compound, case, theory, result
gaseous InF2Cl, name: chlorodifluoroindium, ωB97M-V without VV10//ωB97X-D3(BJ), electric dipole moment 1.25 D
isolated neutral Cr–Pd atom pair, "lowest electronic state found, positive when Pd carries the partial positive charge", scalar-relativistic r2SCAN, dipole moment at a separation of 2 Å -1.08 D; dipole moment at a separation of 2.2 Å -1.32 D
gaseous Hf(NEtMe)(OMe)3, -, PBE0-D3(BJ), molecular dipole moment 0.39 D; E(HOMO) -5.86 eV; theoretical ΔE_HOMO-LUMO 5.61 eV; ZPE 612.9 kJ mol⁻¹; standard-state entropy at 298 K 604 J/(mol K); harmonic vibrational frequency of the most intense IR band 1224 cm-1
gaseous Ti(NMe2)3(OSiH3), -, PBE0-D3(BJ), molecular dipole moment 1.88 D; E(HOMO) -6.18 eV; theoretical ΔE_HOMO-LUMO 5.66 eV; ZPE 719.3 kJ mol⁻¹; standard-state entropy at 298 K 607 J/(mol K); harmonic vibrational frequency of the most intense IR band 969 cm-1
gaseous [ZnH(NEt2)]2, -, PBE0-D3(BJ), molecular dipole moment 0.43 D; E(HOMO) -6.26 eV; theoretical ΔE_HOMO-LUMO 5.74 eV; ZPE 763.7 kJ mol⁻¹; standard-state entropy at 298 K 570 J/(mol K); harmonic vibrational frequency of the most intense IR band 1869 cm-1
gaseous Mg(hfac)2, hfac: hexafluoroacetylacetonato, PBE0-D3(BJ), molecular dipole moment 0.02 D; E(HOMO) -8.35 eV; theoretical ΔE_HOMO-LUMO 5.12 eV; ZPE 356.6 kJ mol⁻¹; standard-state entropy at 298 K 709 J/(mol K); harmonic vibrational frequency of the most intense IR band 1243 cm-1
gaseous SiMe3, name: trimethylsilyl radical, ωB97M-V without VV10//ωB97X-D3(BJ), electric dipole moment 0.64 D
isolated neutral He–Na atom pair, "lowest electronic state found, positive when Na carries the partial positive charge", scalar-relativistic r2SCAN, dipole moment at a separation of 0.05 Å -0.06 D; dipole moment at a separation of 0.07 Å -0.04 D; dipole moment at a separation of 0.1 Å 0.03 D; dipole moment at a separation of 0.125 Å 0.02 D; dipole moment at a separation of 0.15 Å -0.06 D; dipole moment at a separation of 0.2 Å -0.33 D
gaseous MoH(O)2(acac), acac: acetylacetonate, ωB97X-D3(BJ), electric dipole moment 7.34 D
"gaseous Rh(C15H27Si)(C6H10) (C15H27Si has SMILES Cc1c(C)c([Si](C)(C)C(C)(C)C)[c-](C)c1C, C6H10 has SMILES C=C(C)C(=C)C)", "from the crystal with space group P-1, 2 formula units per primitive cell", rev-vdW-DF2, electric dipole moment 2.03 D; mean distance between bonded rhodium and carbon atoms 2.180 Å
gaseous SF3Cl, name: chlorotrifluorosulfur, ωB97M-V without VV10//ωB97X-D3(BJ), electric dipole moment 0.73 D
gaseous Ru(dmpd)2, "name: bis(2,4-dimethylpentadienyl)ruthenium", ωB97M-V without VV10//ωB97X-D3(BJ), electric dipole moment 1.96 D
an isolated pair of neutral Pd and Tl atoms, "lowest electronic state found, positive if the Tl end is positive", scalar-relativistic r2SCAN, dipole moment at a separation of 0.4 Å 0.10 D; dipole moment at a separation of 0.45 Å -2.76 D; dipole moment at a separation of 0.5 Å -0.94 D; dipole moment at a separation of 0.6 Å 2.23 D; dipole moment at a separation of 0.7 Å 1.97 D; dipole moment at a separation of 0.8 Å 1.56 D
gaseous Al(CF3)Cl2, -, PBE0-D3(BJ), molecular dipole moment 1.18 D; E(HOMO) -9.38 eV; theoretical ΔE_HOMO-LUMO 7.57 eV; ZPE 44.4 kJ mol⁻¹; standard-state entropy at 298 K 394 J/(mol K); harmonic vibrational frequency of the most intense IR band 1085 cm-1
gaseous Zn(CH2CHCH2)(C2H5), -, ωB97X-D3(BJ), electric dipole moment 0.84 D
gaseous RuO(PhEt), PhEt: ethylbenzene, ωB97X-D3(BJ), electric dipole moment 5.25 D
gaseous SO2I2, name: diiododioxosulfur, ωB97M-V without VV10//ωB97X-D3(BJ), electric dipole moment 2.76 D
isolated neutral Si–Tc atom pair, "lowest electronic state found, positive when Tc carries the partial positive charge", scalar-relativistic r2SCAN, dipole moment at a separation of 0.5 Å 1.03 D; dipole moment at a separation of 0.6 Å 0.94 D; dipole moment at a separation of 0.7 Å 2.78 D; dipole moment at a separation of 0.8 Å 2.11 D; dipole moment at a separation of 0.9 Å 0.32 D; dipole moment at a separation of 1 Å 1.52 D
gaseous MoCl5(NCO), name: pentachloro(isocyanato)molybdenum, ωB97M-V without VV10//ωB97X-D3(BJ), electric dipole moment 1.03 D
gaseous CHF2I, name: difluoroiodomethane, ωB97M-V without VV10//ωB97X-D3(BJ), electric dipole moment 1.32 D
isolated neutral Ti–Sr atom pair, "lowest electronic state found, positive when Sr carries the partial positive charge", scalar-relativistic r2SCAN, dipole moment at a separation of 0.6 Å 2.54 D; dipole moment at a separation of 0.7 Å 1.98 D; dipole moment at a separation of 0.8 Å 1.59 D; dipole moment at a separation of 0.9 Å 0.76 D; dipole moment at a separation of 1 Å 0.31 D; dipole moment at a separation of 1.1 Å -0.05 D
gaseous AsH2Ph, name: phenylarsine, ωB97M-V without VV10//ωB97X-D3(BJ), electric dipole moment 0.91 D
gaseous AlHPh, name: hydrido(phenyl)aluminium, ωB97M-V without VV10//ωB97X-D3(BJ), electric dipole moment 0.91 D
gaseous Ru(allyl)2(cod), "name: bis(allyl)(1,5-cyclooctadiene)ruthenium", ωB97M-V without VV10//ωB97X-D3(BJ), electric dipole moment 0.19 D